DFT results

Crystal  Symmetry  Case  Method  Result
FeCo₂Ni(110) slab  P4mm  slab thickness = 5.2 Å  PBEsol+DMFT  largest long-lived d-shell local moment in the paramagnetic state 2.613 μ_B; highest instantaneous on-site magnetic moment of the d electrons 2.804 μ_B
LaZnGa3  P21/m  (001) surface, 5.7 Å film  PBEsol  surface energy γ 0.77 J/m^2